crystal  space group  case  functional  remark  result  lab value
Li6CuAl  P-6m2  -  PBEsol  -  elastic stiffness c33 65.14 GPa; elastic stiffness c44 7.35 GPa; Poisson's ratio (Voigt–Reuss–Hill average) 0.352  -
BaSrGe₂O₆  P4/mmm, no. 123  neutral antisite Ge on the Sr sublattice, 40 atoms per supercell  PBEsol  -  mean outward NN displacement Δr around the defect 0.012 Å; maximum host-atom displacement Δr_max 0.116 Å  -
1T-platinum(IV) selenide  -  -  LDA  -  average DOS within approximately ±0.2 eV of the Fermi level 0.248 states/eV per atom  -
2H-LaBr2  P63/mmc  -  PBE+D3(BJ)  -  average DOS within approximately ±0.2 eV of the Fermi level 1.466 states/eV per atom  -
tungsten(IV) oxide  -  (100) slab, slab thickness of about 10 Å  PBEsol  -  work function 5.97 eV  -
Co  -  (0001) film, about 12 Å thick, with Ir for the outermost Co  PBE  -  magnetization M 1.19 Bohr magnetons per atom  -
SnGe5C6  Cm  -  r2SCAN  -  avg. distance from Ge to its 4 NNs 1.997 Å  -
Si₃GeO₈  C2, no. 5  neutral antisite Ge on the Si sublattice (site 1 of 2), relative to the pure elements, supercell of 24 atoms  r2SCAN  doubtful  E_f 3.88 eV  -
Hf3ZrSi4Se2S2  I4mm  -  PBEsol  -  compression modulus 126 GPa  -
germanium(IV) nitride  -  (0001) slab, roughly 8 Å in thickness, outermost N sites occupied by Sb  LDA  -  conduction band minimum below the vacuum level 4.65 eV  -
YGa2Al3N6  Cm  neutral Ga-on-Al antisite (site 1 of 3), 36-atom cell  PBE  -  mean outward NN displacement Δr around the defect 0.053 Å; maximum host-atom displacement Δr_max 0.061 Å  -
ferroelectric LiTaO3  R3c  (11-20) surface, 5.1 Å film  vdW-DF-C09  -  E_vac − E_VBM 6.33 eV  -
zincblende SiGe (110)  -  d_slab = 15.8 Å, hydrogen termination  PBE  -  conduction band minimum below the vacuum level 3.53 eV  -
FeCoB2  Pmn21  (100) surface, 9.0 Å film  r2SCAN  doubtful: it includes the strain energy of another functional's geometry  surface energy 3.06 J/m^2  -
GdN  Fm-3m  (110) surface, 10.4 Å film  PBEsol  -  magnetization M 3.50 Bohr magnetons per atom  -
copper chromium diselenide (112̄0)  R3m, no. 160  7.4 Å thick film  PBEsol  -  work function 4.80 eV  -
Ba₃Sr  P6₃/mmc, no. 194  -  PBEsol  -  cell parameter a 8.624 Å; c-axis lattice parameter 7.094 Å  -
FeTi₂S₄  C2/m, no. 12  -  LDA  -  cell parameter a 12.11 Å; unit-cell parameter b 3.294 Å; c-axis lattice parameter 5.614 Å; crystallographic density Dx 4.653 g/cm^3; average nearest-neighbor distance 2.274 Å; lattice parameter β (conventional cell) 116.9 °  FeTi2S4 (heideite, C2/m): density 3.95 g/cm³
KMo2AgC2  P-6m2  neutral Mo vacancy, 24-atom cell, from the pure elements  LDA  doubtful: it includes the strain energy of another functional's geometry  E_f 2.72 eV  -
NbW₂CrP₂  P4mm, no. 99  Mn-for-Nb substitution, 1 of 4 replaced  r2SCAN  doubtful  net magnetic moment of the simulation cell (spin only) 2.466 Bohr magnetons  -
CaMnSi (100)  P4/nmm, no. 129  9.8 Å thick film  LDA  -  work function 3.44 eV  -
HfTiBr₆Cl₂  P2, no. 3  -  PBE+D3(BJ)  doubtful  electron effective mass 3.60 m_0  -
GeSi₂C₃  Cm, no. 8  neutral vacant Si site (site 1 of 4), relative to the pure elements, supercell of 36 atoms  LDA  doubtful: it includes the strain energy of another functional's geometry  E_f 1.61 eV  -
SnGeSi4N8  Pm  neutral N vacancy (site 3 of 8), 28-atom cell, from the pure elements  PBE  -  E_f 2.63 eV  -